CH₃C(CH₂)OH on the Al-terminated (100) surface of NiAl by RPBE//rev-vdW-DF2 (remark: the same calculation in rev-vdW-DF2 missed its lab check on binding energies) => Gibbs adsorption energy within the harmonic approximation at 200 °C and 10 Pa 0.04 eV, Gibbs adsorption energy within the harmonic approximation at 300 °C and 10 Pa 0.32 eV, Gibbs adsorption energy within the harmonic approximation at 400 °C and 10 Pa 0.60 eV
CH₂CCH₂ adsorbed on the Al/Cu-terminated (001) surface of η2-CuAl, indexed with b < c < a by detailed balance with unit sticking on rev-vdW-DF2 (remark: this method missed its lab check on binding energies) => log₁₀ of the desorption rate coefficient in s⁻¹ at 200 °C -6.9, log₁₀ of the desorption rate coefficient in s⁻¹ at 300 °C -2.6, log₁₀ of the desorption rate coefficient in s⁻¹ at 400 °C 0.4
GaAl₇N₈ in Cm, Mn substituting for Ga, an ordered alloy by DD-RSH-CAM (remark: this method missed its lab check on levels) => zero-phonon transition energy for electron capture by the q = 0 defect 3.67 eV, Franck–Condon relaxation energy on electron trapping by the 0 charge state 0.88 eV, average vibrational quantum for electron capture by a centre of charge 0 88 meV, lower bound on the electron–phonon coupling strength (Huang–Rhys S) for electron capture at defect charge 0 10.1, classical energy barrier to non-radiative electron capture by the defect in charge state 0 2.19 eV, free-to-bound emission peak (radiative electron capture, initial q = 0) 2.78 eV
c-BN, S-H pair (S_{N}–Hᵢ), charge 0, C3v symmetry, local vibrational mode: the highest of 2, mainly a stretch of B-H by r²SCAN => mode kinetic energy fraction on the defect H 0.95, fraction of the mode's kinetic energy on a B atom 1.14 Å from the defect's H atom 0.04, angle between ⟨111⟩ and the displacement of the defect H atom 0 deg
the gas-phase dissociative ionization e⁻ + AsMe2Ph → AsMe2 + Ph⁺ + 2 e⁻ by CCSD(T)//ωB97X-D3(BJ) (remark: not checked against measurements) => thermodynamic energy threshold E_thr at 0 K 11.50 eV
amorphous ternary oxide containing gallium and zinc in a mole ratio of 1 to 1, Ga atom (with a share of the trapped electrons; neighbours O at 1.85, 1.97 and 2.00 Å; nearest metal Zn at 2.40 Å; 1.68 Å from the defect) at an O vacancy (charge 0; the missing O was bonded to 2 Ga and 1 Zn; nearest metals Zn at 1.4 Å, Ga at 1.7 Å, Ga at 3.0 Å, Ga at 3.1 Å and Ga at 3.4 Å) by LAK on r2SCAN geometries (remark: such values missed their lab check; a learned potential made the glass) => NQCC C_Q for Ga-71 -30.8 MHz, electric field gradient asymmetry parameter 0.45
polar orthorhombic (Pca21) ZrO2 with Y on 12.5% of the cation sites, Si on 6.25% of the cation sites and compensating vacancies on 3.12% of the O sites, stress-free, one quasi-random Zr26Y4Si2O62 cell, single domain, axis 1 the long one and 3 along the polarization as counted from fluorite by r²SCAN (remark: not checked against measurements) => elastic stiffness constant C11 298 GPa, elastic stiffness constant C22 351 GPa, elastic stiffness constant C33 344 GPa, elastic stiffness constant C23 115 GPa, elastic stiffness constant C13 98 GPa, elastic stiffness constant C12 117 GPa
reaction Rh(cyclo[CH2CH2CHCHCH2CHCHCH])(acac)* → Rh(acac)* + cyclo[CH2CH2CHCHCH2CHCHCH]* on Rh(100), acac: acetylacetonate by optB88-vdW//rev-vdW-DF2 (remark: this method puts whole depositions too far uphill) => reaction energy with each species adsorbed separately -0.32 eV
Si3Ge (P-4m2) with Tl on 3.12% of the Ge sites (3.8×10²⁰ cm⁻³), ordered alloy, periodic array of neutral dopants, at the undoped r2SCAN lattice, no spin-orbit coupling by HSE06 on r2SCAN geometries (remark: not checked against measurements) => doping-induced shift of the lowest sublevel of the split valence band edge -0.348 eV, share of the valence-band-edge spectral weight in the lowest split level 24 %, doping shift ΔE_v of the second-lowest-energy component of the split VB edge 0.196 eV, second-lowest-sublevel spectral weight of the split valence band edge E_v 75 %
H-saturated diamond(111) with every topmost C atom capped by one H, etch step (*C)3CH + HF(g) → (*C)3CF + H2(g) (HF replacing H), 0.88 nm² cell by HSE06-D3(BJ)//r2SCAN+rVV10 with a CCSD(T) cluster correction (remark: not checked against measurements) => reactant adsorption energy (negative if bound) -0.09 eV, reaction energy from separated reactants to separated products 0.81 eV, final-state energy relative to the separated reactants (products still adsorbed) 0.76 eV, E_des of the gaseous product 0.06 eV
I stripping from SiI₃OC(CH₃)(CHC(CH₃)(O))* to SiI₂OC(CH₃)(CHC(CH₃)(O))* + I* on NiSi(010) with Ni/Si termination (axes b < a < c) by harmonic transition-state theory on RPBE//rev-vdW-DF2 (remark: the barrier may be too low, as DFT didn't follow the whole path; it probably has a faster way to split; may include a sideways shift of the top layer, which this method favours) => log₁₀ of the surface reaction probability per collision from the gas phase at 300 °C -7.8
the aqueous cleavage of the Ge-O bond of Ge(OGeH3)2(OH)-OGeH3 (a cluster model of GeO2) by H3PO4, 3 further explicit waters, etchant at 1 mol/L, associative path by PBE0-D3(BJ)/SMD//B3LYP-D4 (remark: this method missed its lab check; the change with temperature is unreliable) => per-bond log10 TST rate (rate in s⁻¹) for 1 M etchant at T = 80 °C 5.8, per-bond log10 TST rate (rate in s⁻¹) for 1 M etchant at T = 160 °C 4.7
CH₃OH(ads) → CH₂OH(ads) + H(ads) on Mo(321) at a C₆H₆ precoverage of 1.2 nm⁻², 1.67 nm² cell by RPBE//rev-vdW-DF2 (remark: not checked against measurements) => reaction energy with each species adsorbed separately -0.51 eV
outward diffusion of hydrogen at the Si/Ti-terminated C54-TiSi₂(131) surface, axes a < b < c, the most weakly bound atom of an adsorbed layer of 9.5 H atoms/nm² (7 per cell), with the others left on the surface, from its most stable site 2.15 to 4.3 Å deep to that up to 2.15 Å deep, no tunneling by r2SCAN+rVV10 + harmonic transition-state theory on rescaled rev-vdW-DF2 geometries and vibrations (remark: not checked against measurements) => decimal logarithm of the rate constant k in reciprocal seconds at 200 °C 7.7, decimal logarithm of the rate constant k in reciprocal seconds at 300 °C 8.7, decimal logarithm of the rate constant k in reciprocal seconds at 400 °C 9.3
reaction Ru(PhEt)(chd)* → Ru(cyclo[CH2CHCHCHCHCH])(PhEt)* + H* on Ru(0001) precovered with 7.5 CO per nm², 1.59 nm² cell, PhEt: ethylbenzene, chd: 1,3-cyclohexadiene by optB88-vdW//rev-vdW-DF2 (remark: the same calculation in rev-vdW-DF2 missed its lab check on clean surfaces' barriers) => E_TS − E_IS, with the adsorbed reactant as initial state 0.42 eV, ΔΔE_TS (covered − clean, each vs. gas phase) -0.58 eV
a-SiO₂ surface at a coverage of 4.1 OH/nm², band of the O-H stretch of hydrogen-bonded OH bonded to Si (the 2nd highest in wavenumber of 3 such; one mode per cell) at the reacting site after the step O-H* + SiMe3(NEt2) → O-SiMe2(NEt2)* + CH4, 1.5 nm² cell by r2SCAN+rVV10 (remark: such values missed their lab check in r2SCAN+rVV10; one small patch, and a learned potential made the glass; the product may have lower forms) => wave number (harmonic) 3371 1/cm, harmonic frequency of the deuterated isotopologue (D replacing H) 2458 1/cm